Computed values

At the HSE06 hybrid DFT level, RbMnVCl6 [C2, no. 5] shows a calculated least direct gap of 2.69 eV.
According to HSE06 hybrid DFT, TiMnCoSi [F-43m, no. 216] has a calculated least direct gap of 1.76 eV and a calculated band gap with spin-orbit coupling of 1.52 eV.
At the HSE06 hybrid DFT level, Sr2LaNbN4 [Pmn21] shows a calculated least direct gap of 2.74 eV and a calculated band gap with spin-orbit coupling of 2.70 eV.
According to HSE06 hybrid DFT, Cs2Rb3Cl5 [C2/m, no. 12] has a calculated least direct gap of 5.93 eV and a calculated band gap with spin-orbit coupling of 5.91 eV.
At the r2SCAN meta-GGA level, BaMnFeAs2 [I-4m2, no. 119] shows a calculated least direct gap of 0.11 eV.
Experiment gives Sb2S3 (Pnma) a smallest direct gap of 1.72 eV (single crystal, direct, optical absorption) and a band gap of 1.7 eV (0 K). According to HSE06 hybrid DFT, Sb2S3 [P21/c, no. 14] has a calculated least direct gap of 2.28 eV, a calculated band gap with spin-orbit coupling of 2.19 eV and a calculated least direct gap with spin-orbit coupling of 2.24 eV.
According to r2SCAN+U, Zn3Mn9O16 [P-4m2, no. 115] has a calculated least direct gap of 1.39 eV.
At the HSE06 hybrid DFT level, NaNiCo3O8 [C2/m, no. 12] shows a calculated least direct gap of 2.67 eV.